First-principles data

Crystal	Case	Method	Remark	Result
intermediate of the gas-phase oxidative addition Rh(EtCp) + SiH2Cl2 → RhH(SiHCl2)(EtCp)	triplet, with both the old and the new bonds	ωB97X-D3(BJ)	-	Si-H bond length (bond that breaks during the reaction) 1.88 angstrom; Mayer bond order (MBO) of the Si–H bond cleaved during the reaction 0.34; distance between the Rh and Si atoms that become bonded in the reaction 2.29 angstrom; Mayer bond order for the rhodium–silicon bond established in the course of the reaction 0.87; distance between the Rh and H atoms that become bonded in the reaction 1.61 angstrom; Mayer bond order for the rhodium–hydrogen bond established in the course of the reaction 0.64
gas-phase reaction of PtCl2(CO)2 with SiHCl3 giving the oxidative-addition product PtH(SiCl3)Cl2(CO)2	-	ωB97X-D3(BJ)	-	internuclear distance R(Si-H) of the ruptured bond in the reaction product 2.64 angstrom; Si-H Mayer BO (cleaved bond, product) 0.05; new Pt–Si bond length in the product 2.33 angstrom; Mayer bond order of the product's new platinum–silicon bond 0.78; new Pt–H bond length in the product 1.55 angstrom; Mayer bond order of the product's new platinum–hydrogen bond 0.80
the first transition state in the aqueous oxidation of the Si-H bond of Si(OH)3-H by peracetic acid with HF	3 further explicit waters, etchant at 1 mol/L, its parts already together, multistep oxidation; at this point: Si-O forms and 2 H transfers	B3LYP-D4/C-PCM	-	Si–H_LG distance (LG: leaving group) 1.470 angstrom; modulus of the imaginary frequency ωi 247 cm-1; length of the partially formed Si-O bond 2.172 angstrom; attack angle relative to the bond to the leaving group 81 °
the transition state of the gas-phase oxidative addition Rh(hfac)(CO)2 + SiH2Cl2 → RhH(SiHCl2)(hfac)(CO)2	singlet path; hfac: hexafluoroacetylacetonate	ωB97X-D3(BJ)	-	Si-H distance (breaking bond) 1.58 angstrom; Mayer bond order (MBO) of the Si–H bond being broken 0.62; r_Rh–Si (forming bond) 2.54 angstrom; Mayer bond order of the incipient Rh···Si bond 0.50; r_Rh–H (forming bond) 1.82 angstrom; Mayer bond order of the incipient Rh···H bond 0.36
first intermediate in the aqueous oxidation of the Si-H bond of Si(SiH3)(CH3)(OH)-H (a cluster model of silicon with carbon) by peracetic acid	3 further explicit waters, etchant at 1 mol/L, multistep oxidation; at this point: adduct	B3LYP-D4/C-PCM	-	Si–H_LG distance (LG: leaving group) 1.491 angstrom
second transition state in the aqueous cleavage of the Si-H bond of SiH2(NH2)-H (a cluster model of hydrogen-rich nitride or polysilazane) by water	3 further explicit waters, in pure water, associative path; at this point: Si-H breaks and 2 H transfers	B3LYP-D4/C-PCM	-	Si–H_LG distance (LG: leaving group) 1.964 angstrom; modulus of the imaginary frequency ωi 762 cm-1
reactant complex of the gas-phase oxidative addition Ru(cod)(CO)2 + SiH2Cl2 → RuH(SiHCl2)(cod)(CO)2	singlet; cod: 1,5-cyclooctadiene	ωB97X-D3(BJ)	-	Si-H bond length (bond that breaks during the reaction) 1.47 angstrom; Mayer bond order (MBO) of the Si–H bond cleaved during the reaction 0.95; distance between the Ru and Si atoms that become bonded in the reaction 3.46 angstrom; Mayer bond order for the ruthenium–silicon bond established in the course of the reaction 0.04; distance between the Ru and H atoms that become bonded in the reaction 3.48 angstrom; Mayer bond order for the ruthenium–hydrogen bond established in the course of the reaction 0.00
first transition state in the aqueous cleavage of the Si-H bond of Si(OSiH3)(SiH3)2-H (a cluster model of silicon's native oxide) by HF2⁻ with NH4⁺	3 further explicit waters, etchant at 1 mol/L, its parts already together, associative path; at this point: Si-F forms and 2 H transfers	B3LYP-D4/C-PCM	-	Si–H_LG distance (LG: leaving group) 1.474 angstrom; modulus of the imaginary frequency ωi 452 cm-1; length of the partially formed Si-F bond 2.571 angstrom; attack angle relative to the bond to the leaving group 73 °
the transition state of the gas-phase ligand exchange SiH3N(CH3)2 + SnCl4 → SiH2ClN(CH3)2 + SnHCl3	singlet path	ωB97X-D3(BJ)	-	Si-H distance (breaking bond) 1.71 angstrom; Mayer bond order (MBO) of the Si–H bond being broken 0.41; Sn-Cl distance (breaking bond) 2.44 angstrom; Mayer bond order (MBO) of the Sn–Cl bond being broken 0.65; r_Si–Cl (forming bond) 2.47 angstrom; Mayer bond order of the incipient Si···Cl bond 0.50
gas-phase exchange SiH(N(CH3)2)3 + GeH4 = SiH2(N(CH3)2)2 + GeH3N(CH3)2	-	ωB97X-D3(BJ)	-	r_Si–H (new bond in product 1) 1.49 angstrom; MBO(Si–H) for the new bond in the first product 0.94; partial atomic charge (Hirshfeld) on Si in product 1 0.38 e; distance between the newly bonded Ge and N atoms in the second product 1.84 angstrom; Ge–N Mayer bond order in the second product (new bond) 1.00; Hirshfeld charge on Ge in the second product 0.33 e
transition state in the aqueous cleavage of the Si-H bond of SiH2(GeH3)-H (a cluster model of SiGe) by acid hydrolysis with H3O⁺	3 further explicit waters, etchant at 1 mol/L, direct path with no adduct; at this point: Si-O forms, Si-H breaks and 3 H transfers	B3LYP-D4/C-PCM	-	Si–H_LG distance (LG: leaving group) 1.707 angstrom; modulus of the imaginary frequency ωi 786 cm-1; length of the partially formed Si-O bond 2.004 angstrom; attack angle relative to the bond to the leaving group 176 °
the transition state of the gas-phase oxidative addition Mo(EtCp)2 + SiH4 → MoH(EtCp)2(SiH3)	singlet path	ωB97X-D3(BJ)	spin-contaminated	Si-H distance (breaking bond) 1.50 angstrom; Mayer bond order (MBO) of the Si–H bond being broken 0.84; r_Mo–Si (forming bond) 3.53 angstrom; Mayer bond order of the incipient Mo···Si bond 0.12; r_Mo–H (forming bond) 2.36 angstrom; Mayer bond order of the incipient Mo···H bond 0.11